WC run on rock-salt LaTe [#225] finished: near-Fermi-level density of states (DOS, window half-width ≈ 0.2 eV) = 0.684 states/eV per atom, ⟨v_F⟩ = 6.498 10⁵ m/s, shear modulus (VRH average) = 23.98 GPa, aggregate Young's modulus Y (VRH) = 63.78 GPa, elastic stiffness constant C11 = 162.2 GPa, elastic stiffness constant C12 = 12.67 GPa
rSCAN run on ordered Hf0.5Ti0.5B [#26], under uniaxial strain of +1% in the [100] direction finished: near-Fermi-level density of states (DOS, window half-width ≈ 0.2 eV) = 0.446 states/eV per atom
DFT (LDA) run on Si3C2Ge [Imm2] finished: near-Fermi-level density of states (DOS, window half-width ≈ 0.2 eV) = 0.131 states/eV per atom
PBE+rVV10L run on In3SbSe3Te3 [Pm] finished: near-Fermi-level density of states (DOS, window half-width ≈ 0.2 eV) = 0.184 states/eV per atom
DFT (LDA) run on ε-Cu3Sn [Pmmn] finished: near-Fermi-level density of states (DOS, window half-width ≈ 0.2 eV) = 0.272 states/eV per atom
DFT (PBE) run on Sr2ZrNbO6 [Pmm2], on the lattice of Sr2ZrPbO6 finished: near-Fermi-level density of states (DOS, window half-width ≈ 0.2 eV) = 0.248 states/eV per atom
DFT (PBEsol) run on Ba2TiVS6 [#164] (remark: doubtful) finished: near-Fermi-level density of states (DOS, window half-width ≈ 0.2 eV) = 0.349 states/eV per atom, spin polarization near the Fermi level = 47.94 %
DFT (PBE) run on Ti [Fm-3m] finished: near-Fermi-level density of states (DOS, window half-width ≈ 0.2 eV) = 1.726 states/eV per atom, ⟨v_F⟩ = 3.421 10⁵ m/s, shear modulus (VRH average) = 33.61 GPa, aggregate Young's modulus Y (VRH) = 91.51 GPa, elastic stiffness constant C11 = 129.8 GPa, elastic stiffness constant C12 = 100.3 GPa; vs observed: Ti (P63/mmc): Young's modulus 107 GPa (in tension); Ti (α hcp, P63/mmc): shear modulus 43 GPa
DFT (r2SCAN) run on Cu2TaN2Br [#187] finished: near-Fermi-level density of states (DOS, window half-width ≈ 0.2 eV) = 0.677 states/eV per atom
DFT (PBE) run on bcc Ag finished: near-Fermi-level density of states (DOS, window half-width ≈ 0.2 eV) = 0.288 states/eV per atom, ⟨v_F⟩ = 13.69 10⁵ m/s, elastic stiffness constant C11 = 84.32 GPa, elastic stiffness constant C12 = 93.16 GPa, elastic stiffness constant C44 = 54.17 GPa
DFT (PBEsol) run on SnGe3 [P-4m2], +2% uniaxial strain along [110] finished: near-Fermi-level density of states (DOS, window half-width ≈ 0.2 eV) = 0.061 states/eV per atom, strain-induced change in total energy = 2.172 meV atom⁻¹, tension-positive uniaxial stress = 1.425 GPa
DFT (LDA) run on Sn2CGe [R3m], -0.5% biaxial strain in the (10-10) plane finished: near-Fermi-level density of states (DOS, window half-width ≈ 0.2 eV) = 0.164 states/eV per atom, ⟨v_F⟩ = 4.348 10⁵ m/s, strain-induced change in total energy = 0.456 meV atom⁻¹, mean in-plane stress (negative in compression) = -0.711 GPa
DFT (LDA) run on MoReP2Cl2 [P-6m2], at 1 GPa finished: near-Fermi-level density of states (DOS, window half-width ≈ 0.2 eV) = 0.848 states/eV per atom
DFT (PBEsol) run on ReMnAl2Pb2 [#115] finished: near-Fermi-level density of states (DOS, window half-width ≈ 0.2 eV) = 0.374 states/eV per atom, spin polarization near the Fermi level = -32.56 %, maximum site-projected spin moment = 2.792 μ_B
PBE+SOC run on NbPtSi2 [Pmmm] finished: near-Fermi-level density of states (DOS, window half-width ≈ 0.2 eV) = 0.579 states/eV per atom, ⟨v_F⟩ = 4.724 10⁵ m/s
revPBE run on VO2 [#141] finished: near-Fermi-level density of states (DOS, window half-width ≈ 0.2 eV) = 0.664 states/eV per atom, spin polarization near the Fermi level = 99.48 %, maximum site-projected spin moment = 1.086 μ_B